Within r2SCAN+SOC, ordered PtCd0.5Zn0.5 (P4/mmm) (r2SCAN structure) is found to have a (ρ₀λ)_a, constant mean free path of 13.3 ×10⁻¹⁶ Ω m², a ρ₀λ product along c (constant mean free path approximation) of 10.2 ×10⁻¹⁶ Ω m² and a resistivity-mean free path product ρλ in the constant-λ approximation (from the orientationally averaged conductivity) of 12.1 ×10⁻¹⁶ Ω m².